Crystal, Space group, Case, Method, Remark, Result
Ir3Ag, Cmmm, in the unit cell of Pt3Ag, PBEsol, -, mean nearest-neighbour distance 2.748 angstrom; mean Ir-site bond distance (CN = 12) 2.785 angstrom
Si2AlMo2N5, R3m, -, HSE06, -, calculated electronic band gap 0.00 eV
SiO2, Pna21, "+3% biaxial strain in the (001) plane, other dimensions held", SCAN, doubtful, hole conductivity effective mass (directional harmonic mean) 1.769 m_e
rorisite (CaFCl), -, -, SevenNet-l3i5 (machine-learned potential), -, Voigt–Reuss–Hill shear modulus 21.82 GPa; Young's modulus (Voigt–Reuss–Hill average) 56.28 GPa; stiffness matrix element C11 95.79 GPa; stiffness matrix element C12 32.49 GPa; stiffness matrix element C13 37.48 GPa; stiffness matrix element C33 39.75 GPa